Computed values

1. a single Ti adatom on W(211): PBEsol distance to the nearest W atom (at the easiest hop's saddle) 2.47 Å, height above the clean surface's outermost atom (at the easiest hop's saddle) 1.21 Å, Bader charge (at the easiest hop's saddle) 0.82 e, magnitude of its Hirshfeld spin moment (at the easiest hop's saddle) 0.00 μB